* ZnTiO3(100) (P-1, No. 2), 9.9 Å thick layer: HSE06 hybrid DFT ionisation energy 7.45 eV
* CaSb2F12 (C2, No. 5), ultrathin sheet, N = 2 layers: DFT-LDA ionisation energy 10.97 eV
* RbLiCd3O4 (Cm), (010) surface, 7.3 Å film: r2SCAN meta-GGA ionisation energy 4.81 eV
* YInV2O8(100) (I-4m2, No. 119), 3.5 Å thick layer: HISS ionisation energy 8.95 eV
* SrMgSn(001) (Pnma, No. 62), 13.1 Å thick layer: r2SCAN meta-GGA ionisation energy 2.42 eV
* Mn2CoO6 (P-31m, No. 162), ultrathin sheet, N = 2 layers: r2SCAN meta-GGA ionisation energy 8.46 eV
* Li2BrI(110) (I-42d, No. 122), 8.6 Å thick layer: HSE06 hybrid DFT ionisation energy 7.40 eV
* BaPdO3(10-10) (P6_3mc, No. 186), 9.8 Å thick layer: HSE06 hybrid DFT ionisation energy 4.91 eV
* Ag2S3(100) (Fdd2, No. 43), 15.0 Å thick layer: HSE06 hybrid DFT ionisation energy 5.88 eV
* Ag2SnTiS4 (Pmn21), (010) surface, 13.1 Å film: r²SCAN+D3(BJ) ionisation energy 5.75 eV
* Cd2HgS2Te(100) (I-4m2, No. 119), 10.8 Å thick layer: HSE06 hybrid DFT ionisation energy 5.77 eV
* Ga3AlN4 (Cm), (010) surface, 6.3 Å film: DFT-LDA ionisation energy 6.19 eV
* InGa4Sb5(100) (Imm2, No. 44), 8.8 Å thick layer: HSE06 hybrid DFT ionisation energy 4.90 eV
* lizardite (Mg3H4Si2O9) (P31m, No. 157), ultrathin sheet, 1-layer slab: HSE12 (remark: doubtful) ionisation energy 5.80 eV
* K2MnGeF6(10-10) (R-3, No. 148), 7.0 Å thick layer: HSE06 hybrid DFT ionisation energy 5.77 eV
* Li2CaBr4 (C2/m), (110) surface, 4.0 Å film: DFT (PBEsol) ionisation energy 6.91 eV
* Rb2OsO4(101) (I-42m, No. 121), 10.2 Å thick layer: sX-LDA ionisation energy 5.37 eV
* PbClI(100) (P4/nmm, No. 129), 11.8 Å thick layer: HSE06 hybrid DFT ionisation energy 7.33 eV
* CdZnS2(010) (Cm, No. 8), 5.9 Å thick layer: DFT (PBEsol) ionisation energy 5.91 eV
* tetragonal TlS(100) (I4/mcm, No. 140), 3.8 Å thick layer: DFT-LDA ionisation energy 5.54 eV
* BaSbSe2F (P2_1/c, No. 14), ultrathin sheet, 1-layer slab: HSE06+D3 ionisation energy 6.12 eV
* ZrSe2I2, Zr-site Hf in a sheet, Hf doping level: 25%: HSE06 hybrid DFT ionisation energy 6.37 eV
* ScSH(11-20) (P-6m2, No. 187), 8.7 Å thick layer: TASK ionisation energy 5.34 eV
* FrZnI3(010) (Cmc2_1, No. 36), 7.4 Å thick layer: DFT (PBEsol) ionisation energy 5.82 eV